Simulation summary

According to GGA-PBEsol, CrFe₃Co₈ intermetallic (Cm) (remark: doubtful: the cell and its end members may not have kept one structure) has a mixing enthalpy with respect to Cmcm CrCo₂ and Cmcm FeCo₂ of -18.73 meV/atom.